DFT results

Bi-containing Si(001) at −2% strain in equilibrium with a reservoir of Sb at Δμ = −0.35 eV by LDA → surface free energy 0.843 J/m2, potential for clearing -0.862 eV, separation from the nearest phase boundary 0.51 eV